{"formula": "Lu₂Fe₂O₃Se₂", "sg": "I4/mmm", "xc": "PET-OMat-S (machine-learned potential)", "mean atomic volume [Å³ per atom]": 16.2}
{"formula": "InGeTe₂", "sg": "P4/mmm", "xc": "r2SCAN+SOC", "density of states N(E) averaged over approximately E_F ± 0.2 eV [states/eV per atom]": 0.477}